DFT results

Formula & Symmetry & System & Method & Remark & Result \\
\hline
elemental silicon (Si) & - & substitutional C impurity, charge 0, Td symmetry, local vibrational mode: the only one, 3-fold degenerate & r2SCAN & - & harm. freq. 595 1/cm; harmonic frequency calculated in the 64-atom host supercell with one k-point 590 1/cm; harmonic LVM frequency (defect carbon as ¹³C instead of ¹²C) 577 1/cm \\
alpha-quartz SiO2 & P3221 & C on Si's site next to N on O's site, charge -1, C1 symmetry, local vibrational mode: the 2nd highest of 4, in a phonon gap & RPBE at r2SCAN's lattice & its lab check passed, but had no case like this; the structure may be metastable in r2SCAN & harm. freq. 974 1/cm \\